DFT results

(100)-oriented orthorhombic Pd2 W1 surface (No. 71), 5.5 Å film; r2SCAN+SOC; density of electronic states g(E) within roughly 0.2 eV on either side of the Fermi level 0.494 states/eV per atom
(10-10)-oriented hexagonal Ga1 Ge2 Hf3 Ir3 surface (No. 189), 22.5 Å film; r2SCAN meta-GGA; density of electronic states g(E) within roughly 0.2 eV on either side of the Fermi level 0.409 states/eV per atom
Ba2SrMg (P4mm), (110) surface, 12.0 Å film; DFT-LDA (remark: doubtful); density of electronic states g(E) within roughly 0.2 eV on either side of the Fermi level 0.999 states/eV per atom
hcp Au (P63/mmc), (11-20) surface, 8.5 Å film; HSE03 (remark: doubtful); density of electronic states g(E) within roughly 0.2 eV on either side of the Fermi level 0.174 states/eV per atom
(100)-oriented tetragonal U2 W1 surface (No. 139), 5.1 Å film; GGA-PBEsol; density of electronic states g(E) within roughly 0.2 eV on either side of the Fermi level 2.972 states/eV per atom
tetragonal Pt1 Ru4 Sc5 (No. 123); HSE06 hybrid DFT; density of electronic states g(E) within roughly 0.2 eV on either side of the Fermi level 0.379 states/eV per atom
SrPd2In (P63/mmc), (10-10) surface, 7.9 Å film; r2SCAN+SOC (remark: doubtful); density of electronic states g(E) within roughly 0.2 eV on either side of the Fermi level 0.509 states/eV per atom
(110)-oriented quaternary Heusler MnRhCoSn surface, 8.6 Å film; r2SCAN meta-GGA; density of electronic states g(E) within roughly 0.2 eV on either side of the Fermi level 0.453 states/eV per atom; spin polarization ratio near the Fermi energy 12.21 %; maximum atom-resolved spin moment 4.076 μ_B